Relaxed structures from a DFT study of the reaction O-H* + O-GaCl2* → (O)2GaCl* + HCl (later ligand exchange; following O-H* + GaCl3 → O-GaCl2* + HCl; the grafted Ga is bonded to one O and one OH of the surface) on amorphous SiO2 with 4.1 OH per nm²

They can include metastable forms, forms that only their symmetry keeps from distorting, and reference structures, such as a clean host or a free molecule. Many lattices were held, and may come from another functional. Learned potentials proposed many of the starting structures, and made any amorphous part.

A slab (2 Cl, 1 Ga, 11 H, 60 O and 29 Si atoms), relaxed in r2SCAN+rVV10 with the first 34 atoms held:
103
Lattice="12.0481 0 0 -0.1842 12.0409 0 0 0 25" pbc="T T F"
H 6.495 8.504 6
H 1.397 2.37 6.221
H 5.891 4.253 6.189
H 11.44 11.547 6.235
O 0.269 11.591 6.618
O 0.771 2.226 6.933
O 8.161 3.645 7.092
H 10.633 4.226 7.212
Si 6.606 3.958 7.436
Si 6.571 8.685 7.449
Si 0.771 0.764 7.654
O 7.192 10.182 7.744
H 2.94 4.14 7.884
Si 9.444 3.98 8.027
O 5.941 2.668 8.148
O 7.549 7.546 8.092
O 5.076 8.57 8.086
O 2.237 0.405 8.21
O 6.488 5.182 8.481
O 9.145 0.083 8.704
O 11.695 0.874 8.784
O 9.067 5.368 8.81
O 3.884 10.753 8.875
O 9.703 2.679 8.951
Si 7.654 6.183 8.968
Si 7.948 10.878 9.001
Si 3.326 0.06 9.347
Si 10.2 1.178 9.301
Si 4.285 9.267 9.312
O 8.806 9.659 9.647
O 2.968 8.441 9.835
O 6.863 11.426 10.101
O 5.329 9.28 10.562
O 2.308 11.819 10.685
Si 3.011 4.299 9.33
O 3.005 5.895 9.461
O 4.472 1.164 9.659
Si 5.358 2.518 9.663
O 4.384 3.753 9.988
O 1.807 3.589 10.153
O 7.326 6.409 10.54
Si 2.842 7.022 10.578
O 6.532 2.624 10.794
O 10.34 1.091 10.903
Si 9.201 9.475 11.217
O 1.402 6.79 11.286
O 11.737 3.271 11.549
O 10.684 10.003 11.501
O 4.132 7.029 11.578
Si 1.307 3.317 11.675
O 9 7.961 11.718
Si 7.106 11.488 11.703
O 9.048 3.185 11.752
Si 10.459 2.362 11.912
Si 4.958 8.401 11.912
Si 7.618 2.443 11.979
Si 7.656 7.082 11.965
Si 2.013 0.288 12.143
O 7.95 0.865 12.063
O 8.179 10.362 12.105
O 1.964 1.922 12.218
O 0.329 11.806 12.372
O 6.407 7.991 12.49
O 1.701 4.58 12.642
O 5.859 11.315 12.717
Si 1.178 6.127 12.762
Si 11.431 10.586 12.813
O 3.978 9.262 12.856
O 7.944 6.047 13.18
O 2.772 11.627 13.264
O 10.7 1.837 13.408
O 11.719 6.144 13.369
O 0.246 9.336 13.354
O 7.141 2.798 13.495
O 1.971 7.19 13.716
O 10.357 11.237 13.869
Si 3.368 10.281 13.96
Si 1.172 8.466 14.374
Si 5.95 11.275 14.366
Si 10.333 0.699 14.495
H 8.029 10.425 14.503
Si 8.257 6.51 14.715
Si 7.396 1.852 14.802
O 9.723 7.183 14.77
O 6.238 0.746 14.912
O 8.777 1.005 14.874
Si 11.233 6.581 14.886
O 2.29 9.507 14.888
O 7.143 10.283 14.861
O 4.575 10.692 14.941
H 7.052 8.378 15.181
O 7.121 7.425 15.36
O 0.149 7.791 15.426
H 7.79 4.368 15.709
O 8.413 5.155 15.671
O 11.281 0.769 15.789
O 11.254 5.324 15.873
O 7.271 2.908 16.043
H 11.148 1.494 16.413
H 7.758 2.677 16.852
Ga 9.894 5.043 17.021
Cl 9.845 3.003 17.768
Cl 9.441 6.531 18.463

A slab (2 Cl, 1 Ga, 11 H, 60 O and 29 Si atoms), relaxed in r2SCAN+rVV10 with the first 34 atoms held:
103
Lattice="12.0481 0 0 -0.1842 12.0409 0 0 0 25" pbc="T T F"
H 6.495 8.504 6
H 1.397 2.37 6.221
H 5.891 4.253 6.189
H 11.44 11.547 6.235
O 0.269 11.591 6.618
O 0.771 2.226 6.933
O 8.161 3.645 7.092
H 10.633 4.226 7.212
Si 6.606 3.958 7.436
Si 6.571 8.685 7.449
Si 0.771 0.764 7.654
O 7.192 10.182 7.744
H 2.94 4.14 7.884
Si 9.444 3.98 8.027
O 5.941 2.668 8.148
O 7.549 7.546 8.092
O 5.076 8.57 8.086
O 2.237 0.405 8.21
O 6.488 5.182 8.481
O 9.145 0.083 8.704
O 11.695 0.874 8.784
O 9.067 5.368 8.81
O 3.884 10.753 8.875
O 9.703 2.679 8.951
Si 7.654 6.183 8.968
Si 7.948 10.878 9.001
Si 3.326 0.06 9.347
Si 10.2 1.178 9.301
Si 4.285 9.267 9.312
O 8.806 9.659 9.647
O 2.968 8.441 9.835
O 6.863 11.426 10.101
O 5.329 9.28 10.562
O 2.308 11.819 10.685
Si 3.021 4.298 9.329
O 3.012 5.893 9.457
O 4.467 1.165 9.661
Si 5.362 2.514 9.663
O 4.391 3.751 9.991
O 1.816 3.584 10.151
O 7.331 6.417 10.538
Si 2.85 7.019 10.575
O 6.539 2.596 10.785
O 10.354 1.108 10.904
Si 9.179 9.465 11.221
O 1.407 6.784 11.275
O 11.738 3.297 11.545
O 10.65 10.034 11.518
O 4.138 7.024 11.574
Si 1.312 3.327 11.671
O 8.999 7.956 11.726
Si 7.096 11.498 11.703
O 9.031 3.192 11.763
Si 10.451 2.401 11.884
Si 4.967 8.393 11.913
Si 7.603 2.433 11.995
Si 7.662 7.054 11.986
Si 2.012 0.288 12.138
O 7.982 0.858 12.056
O 8.157 10.355 12.117
O 1.949 1.922 12.226
O 0.321 11.817 12.38
O 6.414 7.986 12.493
O 1.708 4.582 12.642
O 5.84 11.342 12.705
Si 1.173 6.13 12.753
O 3.972 9.256 12.847
Si 11.428 10.592 12.812
O 7.947 6.002 13.166
O 11.715 6.154 13.34
O 2.751 11.621 13.27
O 10.71 1.856 13.388
O 0.229 9.348 13.359
O 7.078 2.776 13.48
O 1.967 7.197 13.703
O 10.384 11.272 13.916
Si 3.362 10.267 13.955
H 7.878 10.206 14.172
Si 10.179 0.731 14.386
Si 1.155 8.455 14.372
Si 5.936 11.279 14.361
O 9.701 7.156 14.738
Si 8.263 6.365 14.751
O 7.15 10.291 14.802
O 6.198 0.732 14.931
O 8.711 1.074 14.87
Si 7.276 1.922 14.87
Si 11.205 6.562 14.867
O 2.264 9.512 14.882
O 4.561 10.684 14.935
H 7.058 8.244 15.201
O 7.107 7.295 15.374
O 0.125 7.782 15.409
O 8.429 5.021 15.63
O 11.063 0.987 15.839
H 12.029 0.957 15.843
O 11.273 5.294 15.834
H 7.437 3.778 16.013
O 7.091 2.86 16.134
H 10.687 1.771 16.526
Ga 9.817 4.935 16.872
Cl 10.072 2.837 17.665
Cl 9.5 6.17 18.576

A slab (1 Cl, 1 Ga, 10 H, 60 O and 29 Si atoms), relaxed in r2SCAN+rVV10 with the first 34 atoms held:
101
Lattice="12.0481 0 0 -0.1842 12.0409 0 0 0 25" pbc="T T F"
H 6.495 8.504 6
H 1.397 2.37 6.221
H 5.891 4.253 6.189
H 11.44 11.547 6.235
O 0.269 11.591 6.618
O 0.771 2.226 6.933
O 8.161 3.645 7.092
H 10.633 4.226 7.212
Si 6.606 3.958 7.436
Si 6.571 8.685 7.449
Si 0.771 0.764 7.654
O 7.192 10.182 7.744
H 2.94 4.14 7.884
Si 9.444 3.98 8.027
O 5.941 2.668 8.148
O 7.549 7.546 8.092
O 5.076 8.57 8.086
O 2.237 0.405 8.21
O 6.488 5.182 8.481
O 9.145 0.083 8.704
O 11.695 0.874 8.784
O 9.067 5.368 8.81
O 3.884 10.753 8.875
O 9.703 2.679 8.951
Si 7.654 6.183 8.968
Si 7.948 10.878 9.001
Si 3.326 0.06 9.347
Si 10.2 1.178 9.301
Si 4.285 9.267 9.312
O 8.806 9.659 9.647
O 2.968 8.441 9.835
O 6.863 11.426 10.101
O 5.329 9.28 10.562
O 2.308 11.819 10.685
Si 3.013 4.296 9.331
O 3.014 5.893 9.456
O 4.473 1.163 9.659
Si 5.363 2.515 9.667
O 4.383 3.747 9.991
O 1.805 3.598 10.159
O 7.327 6.412 10.541
Si 2.852 7.019 10.571
O 6.533 2.62 10.801
O 10.345 1.089 10.904
Si 9.202 9.472 11.213
O 1.408 6.789 11.274
O 10.69 9.997 11.486
O 11.732 3.267 11.562
O 4.136 7.026 11.576
Si 1.302 3.316 11.677
O 9.004 7.959 11.715
Si 7.109 11.486 11.703
O 9.046 3.179 11.769
Si 10.453 2.355 11.92
Si 4.959 8.401 11.911
Si 7.612 2.435 11.998
Si 7.657 7.083 11.969
Si 2.016 0.288 12.143
O 7.958 0.86 12.054
O 8.184 10.361 12.103
O 1.963 1.922 12.22
O 0.332 11.803 12.37
O 6.408 7.999 12.489
O 1.687 4.582 12.649
Si 1.174 6.132 12.746
O 5.86 11.311 12.716
O 3.964 9.257 12.847
Si 11.432 10.582 12.798
O 7.939 6.059 13.187
O 11.702 6.176 13.328
O 0.247 9.331 13.344
O 2.772 11.627 13.267
O 10.7 1.832 13.422
O 7.132 2.778 13.509
O 1.964 7.184 13.714
O 10.353 11.223 13.851
Si 3.372 10.279 13.957
Si 1.175 8.468 14.365
Si 5.955 11.273 14.367
Si 10.304 0.676 14.487
H 8.031 10.422 14.473
Si 8.235 6.505 14.738
O 9.707 7.211 14.75
Si 7.376 1.857 14.849
Si 11.209 6.622 14.834
O 6.226 0.733 14.923
O 8.758 0.983 14.854
O 2.286 9.509 14.887
O 7.153 10.28 14.85
O 4.583 10.67 14.936
H 7.059 8.409 15.144
O 7.12 7.464 15.367
O 0.144 7.79 15.417
O 8.308 5.17 15.677
O 11.25 0.733 15.79
O 11.258 5.335 15.816
H 7.245 3.752 15.979
O 7.305 2.797 16.147
Ga 9.799 4.542 16.43
H 11.045 1.354 16.497
Cl 10.032 3.103 17.929

A slab (1 Cl, 1 Ga, 10 H, 60 O and 29 Si atoms), relaxed in r2SCAN+rVV10 with the first 34 atoms held:
101
Lattice="12.0481 0 0 -0.1842 12.0409 0 0 0 25" pbc="T T F"
H 6.495 8.504 6
H 1.397 2.37 6.221
H 5.891 4.253 6.189
H 11.44 11.547 6.235
O 0.269 11.591 6.618
O 0.771 2.226 6.933
O 8.161 3.645 7.092
H 10.633 4.226 7.212
Si 6.606 3.958 7.436
Si 6.571 8.685 7.449
Si 0.771 0.764 7.654
O 7.192 10.182 7.744
H 2.94 4.14 7.884
Si 9.444 3.98 8.027
O 5.941 2.668 8.148
O 7.549 7.546 8.092
O 5.076 8.57 8.086
O 2.237 0.405 8.21
O 6.488 5.182 8.481
O 9.145 0.083 8.704
O 11.695 0.874 8.784
O 9.067 5.368 8.81
O 3.884 10.753 8.875
O 9.703 2.679 8.951
Si 7.654 6.183 8.968
Si 7.948 10.878 9.001
Si 3.326 0.06 9.347
Si 10.2 1.178 9.301
Si 4.285 9.267 9.312
O 8.806 9.659 9.647
O 2.968 8.441 9.835
O 6.863 11.426 10.101
O 5.329 9.28 10.562
O 2.308 11.819 10.685
Si 3.011 4.304 9.313
O 3.039 5.901 9.41
Si 5.338 2.52 9.649
O 4.464 1.164 9.651
O 4.37 3.754 9.986
O 1.797 3.596 10.115
O 7.34 6.431 10.534
Si 2.85 7.008 10.539
O 6.498 2.621 10.774
O 10.322 1.121 10.9
O 1.384 6.751 11.183
Si 9.152 9.52 11.259
O 11.71 3.323 11.464
Si 1.283 3.322 11.63
O 4.127 7.008 11.557
O 8.971 3.238 11.673
O 9.006 7.99 11.739
O 10.553 10.156 11.708
Si 7.047 11.51 11.71
Si 10.402 2.454 11.824
Si 4.97 8.369 11.906
O 7.919 0.882 12.049
Si 7.572 2.456 11.958
Si 7.695 7.061 11.973
Si 1.994 0.283 12.139
O 8.06 10.34 12.124
O 1.925 1.922 12.186
O 0.317 11.813 12.41
O 6.398 7.9 12.524
O 1.703 4.581 12.594
Si 1.151 6.124 12.667
O 5.786 11.365 12.713
O 3.988 9.226 12.856
Si 11.35 10.724 13.008
O 8.068 5.947 13.084
O 10.592 2.005 13.333
O 11.698 6.105 13.274
O 2.745 11.591 13.251
O 7.032 2.821 13.452
O 1.894 7.252 13.585
O 0.038 9.404 13.591
Si 3.332 10.236 13.945
O 10.475 11.538 14.154
Si 1.081 8.436 14.388
Si 5.87 11.299 14.367
Si 10.238 1.045 14.571
H 7.989 10.61 14.647
Si 8.485 5.892 14.653
O 8.617 1.055 14.795
Si 7.221 1.874 14.766
O 6.058 0.787 14.894
Si 11.359 6.311 14.885
O 9.802 6.773 14.925
O 2.241 9.459 14.861
O 7.089 10.391 14.906
O 4.519 10.656 14.941
O 8.924 4.351 15.131
H 6.654 6.987 15.359
O 0.194 7.578 15.444
H 8.137 3.907 15.594
O 7.244 6.269 15.604
O 11.642 4.941 15.663
O 10.898 1.815 15.818
O 7.086 2.917 16.026
Ga 10.559 3.588 16.169
H 7.24 2.607 16.926
Cl 9.709 3.691 18.136

A slab (1 Cl, 1 Ga, 10 H, 60 O and 29 Si atoms), relaxed in r2SCAN+rVV10 with the first 34 atoms held:
101
Lattice="12.0481 0 0 -0.1842 12.0409 0 0 0 25" pbc="T T F"
H 6.495 8.504 6
H 1.397 2.37 6.221
H 5.891 4.253 6.189
H 11.44 11.547 6.235
O 0.269 11.591 6.618
O 0.771 2.226 6.933
O 8.161 3.645 7.092
H 10.633 4.226 7.212
Si 6.606 3.958 7.436
Si 6.571 8.685 7.449
Si 0.771 0.764 7.654
O 7.192 10.182 7.744
H 2.94 4.14 7.884
Si 9.444 3.98 8.027
O 5.941 2.668 8.148
O 7.549 7.546 8.092
O 5.076 8.57 8.086
O 2.237 0.405 8.21
O 6.488 5.182 8.481
O 9.145 0.083 8.704
O 11.695 0.874 8.784
O 9.067 5.368 8.81
O 3.884 10.753 8.875
O 9.703 2.679 8.951
Si 7.654 6.183 8.968
Si 7.948 10.878 9.001
Si 3.326 0.06 9.347
Si 10.2 1.178 9.301
Si 4.285 9.267 9.312
O 8.806 9.659 9.647
O 2.968 8.441 9.835
O 6.863 11.426 10.101
O 5.329 9.28 10.562
O 2.308 11.819 10.685
Si 3.029 4.304 9.318
O 3.058 5.9 9.43
O 4.465 1.162 9.652
Si 5.349 2.511 9.651
O 4.387 3.748 9.992
O 1.814 3.598 10.122
O 7.329 6.442 10.526
Si 2.861 7.013 10.552
O 6.526 2.587 10.761
O 10.338 1.123 10.9
O 1.396 6.76 11.201
Si 9.128 9.49 11.252
O 11.719 3.339 11.461
Si 1.292 3.33 11.633
O 4.128 7.025 11.577
O 8.992 3.224 11.691
O 10.541 10.13 11.661
Si 7.051 11.521 11.712
Si 10.424 2.458 11.821
O 9.002 7.969 11.753
Si 4.988 8.376 11.921
Si 7.586 2.449 11.963
Si 7.695 7.023 11.986
Si 1.978 0.285 12.128
O 7.963 0.874 12.066
O 8.033 10.314 12.121
O 1.916 1.924 12.192
O 0.289 11.826 12.37
O 6.419 7.905 12.526
O 1.699 4.583 12.608
Si 1.149 6.127 12.68
O 5.776 11.43 12.705
O 4.031 9.249 12.887
Si 11.357 10.693 12.936
O 8.064 5.866 13.031
O 2.703 11.585 13.249
O 10.684 1.967 13.324
O 11.685 6.128 13.258
O 7.012 2.841 13.427
O 0.095 9.41 13.514
O 1.898 7.233 13.621
Si 3.342 10.259 13.956
O 10.434 11.467 14.085
H 7.537 9.911 14.256
Si 10.194 0.954 14.447
Si 1.089 8.445 14.378
Si 5.875 11.398 14.364
Si 8.544 5.567 14.566
O 9.176 4.072 14.736
Si 7.253 2.017 14.813
O 6.128 0.861 14.936
O 8.664 1.189 14.854
Si 11.321 6.338 14.864
O 9.73 6.642 14.93
O 2.252 9.462 14.867
O 7.165 10.565 14.855
O 4.503 10.777 14.937
O 0.113 7.647 15.406
O 7.297 5.795 15.565
O 11.041 1.693 15.718
O 11.727 5.004 15.68
H 6.965 4.967 15.941
Ga 10.476 3.735 15.971
O 7.018 3.001 16.089
H 10.909 1.361 16.62
H 6.513 2.604 16.805
Cl 10.003 3.319 18.022

A slab (1 Cl, 1 Ga, 10 H, 60 O and 29 Si atoms), relaxed in r2SCAN+rVV10 with the first 34 atoms held:
101
Lattice="12.0481 0 0 -0.1842 12.0409 0 0 0 25" pbc="T T F"
H 6.495 8.504 6
H 1.397 2.37 6.221
H 5.891 4.253 6.189
H 11.44 11.547 6.236
O 0.269 11.59 6.618
O 0.771 2.226 6.933
O 8.161 3.645 7.092
H 10.634 4.226 7.212
Si 6.606 3.958 7.436
Si 6.571 8.685 7.449
Si 0.771 0.764 7.654
O 7.192 10.182 7.744
H 2.94 4.14 7.884
Si 9.444 3.98 8.027
O 5.941 2.668 8.148
O 7.549 7.546 8.092
O 5.076 8.57 8.086
O 2.237 0.405 8.21
O 6.488 5.182 8.481
O 9.145 0.083 8.704
O 11.695 0.874 8.784
O 9.067 5.368 8.81
O 3.884 10.753 8.875
O 9.703 2.679 8.951
Si 7.654 6.183 8.968
Si 7.948 10.878 9
Si 3.326 0.06 9.346
Si 10.2 1.178 9.301
Si 4.285 9.267 9.312
O 8.806 9.659 9.647
O 2.968 8.441 9.835
O 6.863 11.426 10.101
O 5.329 9.28 10.562
O 2.308 11.819 10.685
Si 3.029 4.305 9.317
O 3.059 5.901 9.429
O 4.464 1.162 9.652
Si 5.349 2.511 9.651
O 4.385 3.748 9.993
O 1.813 3.601 10.122
O 7.325 6.444 10.525
Si 2.863 7.013 10.552
O 6.524 2.589 10.761
O 10.337 1.123 10.9
O 1.398 6.76 11.202
Si 9.129 9.491 11.252
O 11.719 3.339 11.459
Si 1.291 3.331 11.632
O 4.131 7.024 11.576
O 8.991 3.224 11.689
O 9.005 7.968 11.749
O 10.545 10.128 11.659
Si 7.054 11.516 11.715
Si 10.423 2.458 11.819
Si 4.989 8.376 11.92
Si 7.585 2.448 11.961
Si 7.697 7.025 11.983
Si 1.977 0.286 12.127
O 7.96 0.874 12.068
O 8.037 10.314 12.117
O 1.917 1.925 12.191
O 0.288 11.827 12.369
O 6.42 7.907 12.53
O 1.697 4.582 12.609
Si 1.149 6.127 12.679
O 5.781 11.422 12.712
O 4.03 9.246 12.887
Si 11.357 10.693 12.935
O 8.065 5.866 13.027
O 2.702 11.585 13.248
O 10.682 1.97 13.323
O 11.683 6.132 13.253
O 7.013 2.845 13.425
O 0.098 9.412 13.514
O 1.898 7.232 13.623
Si 3.34 10.258 13.953
O 10.44 11.469 14.087
Si 10.196 0.954 14.446
Si 1.088 8.445 14.377
Si 5.875 11.4 14.37
H 7.363 9.732 14.497
Si 8.543 5.567 14.561
O 9.17 4.072 14.738
Si 7.257 2.022 14.812
O 6.133 0.863 14.933
O 8.666 1.192 14.856
Si 11.319 6.339 14.86
O 9.728 6.642 14.928
O 2.253 9.46 14.867
O 7.17 10.589 14.888
O 4.502 10.772 14.935
O 0.11 7.648 15.404
O 7.292 5.806 15.555
O 11.044 1.698 15.715
O 11.725 5.005 15.674
H 6.957 4.984 15.94
Ga 10.475 3.735 15.969
O 7.016 3.003 16.088
H 10.927 1.36 16.616
H 6.511 2.601 16.802
Cl 10.005 3.331 18.022

A slab (1 Cl, 1 Ga, 10 H, 60 O and 29 Si atoms), relaxed in r2SCAN+rVV10 with the first 34 atoms held:
101
Lattice="12.0481 0 0 -0.1842 12.0409 0 0 0 25" pbc="T T F"
H 6.495 8.504 6
H 1.397 2.37 6.221
H 5.891 4.253 6.189
H 11.44 11.547 6.235
O 0.269 11.591 6.618
O 0.771 2.226 6.933
O 8.161 3.645 7.092
H 10.633 4.226 7.212
Si 6.606 3.958 7.436
Si 6.571 8.685 7.449
Si 0.771 0.764 7.654
O 7.192 10.182 7.744
H 2.94 4.14 7.884
Si 9.444 3.98 8.027
O 5.941 2.668 8.148
O 7.549 7.546 8.092
O 5.076 8.57 8.086
O 2.237 0.405 8.21
O 6.488 5.182 8.481
O 9.145 0.083 8.704
O 11.695 0.874 8.784
O 9.067 5.368 8.81
O 3.884 10.753 8.875
O 9.703 2.679 8.951
Si 7.654 6.183 8.968
Si 7.948 10.878 9.001
Si 3.326 0.06 9.347
Si 10.2 1.178 9.301
Si 4.285 9.267 9.312
O 8.806 9.659 9.647
O 2.968 8.441 9.835
O 6.863 11.426 10.101
O 5.329 9.28 10.562
O 2.308 11.819 10.685
Si 3.013 4.297 9.33
O 3.008 5.893 9.458
O 4.471 1.165 9.662
Si 5.362 2.518 9.666
O 4.383 3.75 9.99
O 1.807 3.59 10.156
O 7.329 6.412 10.542
Si 2.849 7.02 10.574
O 6.534 2.629 10.796
O 10.35 1.089 10.903
Si 9.195 9.474 11.218
O 1.408 6.787 11.282
O 10.68 10.004 11.502
O 11.735 3.269 11.557
O 4.135 7.027 11.577
Si 1.304 3.314 11.674
O 9.002 7.961 11.717
Si 7.106 11.493 11.705
O 9.05 3.183 11.769
Si 10.456 2.357 11.915
Si 4.961 8.4 11.91
O 7.962 0.867 12.034
Si 7.614 2.441 11.992
Si 7.658 7.081 11.972
Si 2.015 0.285 12.14
O 8.18 10.367 12.108
O 1.959 1.918 12.224
O 0.335 11.795 12.374
O 6.408 7.999 12.488
O 1.696 4.575 12.647
O 5.86 11.332 12.723
Si 1.179 6.123 12.753
O 3.969 9.26 12.848
Si 11.438 10.573 12.808
O 7.939 6.061 13.193
O 11.713 6.159 13.345
O 0.254 9.319 13.344
O 2.763 11.627 13.273
O 10.713 1.82 13.409
O 7.128 2.779 13.501
O 1.976 7.175 13.718
O 10.399 11.219 13.902
Si 3.372 10.277 13.957
Si 1.179 8.453 14.368
Si 5.945 11.299 14.376
Si 10.294 0.689 14.486
H 8.027 10.478 14.533
Si 8.236 6.516 14.743
O 9.713 7.218 14.744
O 8.733 0.936 14.797
Si 7.385 1.86 14.84
Si 11.205 6.604 14.848
O 6.209 0.76 14.935
O 2.284 9.506 14.887
O 7.138 10.304 14.867
O 4.573 10.687 14.938
H 7.067 8.436 15.127
O 7.124 7.493 15.355
O 0.15 7.776 15.421
O 8.301 5.201 15.699
O 11.229 5.328 15.837
O 11.076 0.925 15.879
H 11.978 0.623 15.992
H 7.329 3.759 15.971
O 7.386 2.801 16.136
Ga 9.763 4.655 16.586
Cl 9.82 3.582 18.359
